DFT results

formula & space group & method & result \\
\hline
Ca$_{2}$IrC$_{2}$ & P$\bar{3}$m1, trigonal & r2SCAN & interband ε2 (0.5 eV) 5.0; interband ε2 (0.75 eV) 6.6; interband ε2 (1 eV) 9.1; interband ε2 (1.25 eV) 7.2; interband ε2 (1.5 eV) 15; interband ε2 (2 eV) 6.8 \\
LaPd$_{9}$Cu$_{3}$ & C2/m, monoclinic & r2SCAN & interband ε2 (3 eV) 16; interband ε2 (5 eV) 5.7 \\
MnNi$_{9}$Al$_{2}$ & P4/mmm, tetragonal & r2SCAN & interband ε2 (3 eV) 12; interband ε2 (5 eV) 7.3 \\
Sr$_{2}$Pd$_{6}$As & C2/m, monoclinic & r2SCAN & interband ε2 (3 eV) 10; interband ε2 (5 eV) 5.3 \\
Sr$_{2}$Ir$_{3}$Sn & R$\bar{3}$m, rhombohedral & r2SCAN & interband ε2 (3 eV) 7.1; interband ε2 (5 eV) 6.1 \\
Mg$_{9}$GaSn$_{2}$ & P4/mmm, tetragonal & r2SCAN & interband ε2 (3 eV) 12; interband ε2 (5 eV) 1.7 \\
Rh3Ir2 & P21/m & r2SCAN & interband ε2 (3 eV) 16; interband ε2 (5 eV) 3.9 \\
U$_{2}$OsAl$_{3}$ & P6$_{3}$/mmc, hexagonal & r2SCAN & interband ε2 (0.5 eV) 37; interband ε2 (0.75 eV) 33; interband ε2 (1 eV) 36; interband ε2 (1.25 eV) 35; interband ε2 (1.5 eV) 36; interband ε2 (2 eV) 32 \\
SrCa$_{2}$Al$_{6}$ & P6/mmm, hexagonal & r2SCAN & interband ε2 (0.5 eV) 21; interband ε2 (0.75 eV) 5.8; interband ε2 (1 eV) 3.7; interband ε2 (1.25 eV) 5.8; interband ε2 (1.5 eV) 20; interband ε2 (2 eV) 19 \\
Ca$_{3}$Ga$_{4}$Ge$_{4}$ & C2/m, monoclinic & r2SCAN & interband ε2 (3 eV) 22; interband ε2 (5 eV) 7.8 \\
ScRh4Sn3 & I4/mmm & r2SCAN & interband ε2 (0.5 eV) 73; interband ε2 (0.75 eV) 60; interband ε2 (1 eV) 28; interband ε2 (1.25 eV) 20; interband ε2 (1.5 eV) 16; interband ε2 (2 eV) 15 \\
ScRu$_{3}$Sn$_{2}$ & P$\bar{3}$m1, trigonal & r2SCAN & interband ε2 (3 eV) 15; interband ε2 (5 eV) 11 \\
La3BiTe2 & Cmmm & r2SCAN+rVV10 & interband ε2 (3 eV) 6.3; interband ε2 (5 eV) 11 \\
PdCuP & F$\bar{4}$3m, cubic & r2SCAN & interband ε2 (3 eV) 2.9; interband ε2 (5 eV) 8.4 \\
CaPt$_{2}$ZnSi$_{2}$ & P$\bar{3}$m1, trigonal & r2SCAN & interband ε2 (3 eV) 9.1; interband ε2 (5 eV) 6.2 \\
ScHf$_{2}$ & C2/c, monoclinic & r2SCAN & interband ε2 (3 eV) 17; interband ε2 (5 eV) 6.0 \\
Sr$_{2}$AgAu$_{3}$Ga$_{4}$ & P$\bar{4}$m2, tetragonal & r2SCAN & interband ε2 (3 eV) 5.5; interband ε2 (5 eV) 5.9 \\
Y$_{3}$Au$_{2}$Zn & P4/mmm, tetragonal & r2SCAN & interband ε2 (0.5 eV) 67; interband ε2 (0.75 eV) 57; interband ε2 (1 eV) 34; interband ε2 (1.25 eV) 16; interband ε2 (1.5 eV) 13; interband ε2 (2 eV) 10 \\
Zr$_{2}$TaAg & Pmmm, orthorhombic & r2SCAN & interband ε2 (0.5 eV) 70; interband ε2 (0.75 eV) 57; interband ε2 (1 eV) 43; interband ε2 (1.25 eV) 34; interband ε2 (1.5 eV) 30; interband ε2 (2 eV) 25 \\
VGaAl$_{2}$ & I4/mmm, tetragonal & r2SCAN & interband ε2 (3 eV) 22; interband ε2 (5 eV) 24 \\
Sr$_{2}$Pd$_{3}$AsP$_{2}$ & Immm, orthorhombic & r2SCAN & interband ε2 (3 eV) 8.0; interband ε2 (5 eV) 6.3 \\
Co$_{2}$Zn & I4/mmm, tetragonal & r2SCAN & interband ε2 (3 eV) 9.9; interband ε2 (5 eV) 7.0 \\
Au$_{6}$Al$_{2}$Sn & C2/m, monoclinic & r2SCAN & interband ε2 (3 eV) 8.7; interband ε2 (5 eV) 4.8 \\
SrZrBi2 & R-3m & r2SCAN+rVV10 & interband ε2 (3 eV) 10; interband ε2 (5 eV) 8.7 \\